Pb2SnS2Se [I4/mmm] / LDA / bulk modulus K: 63 GPa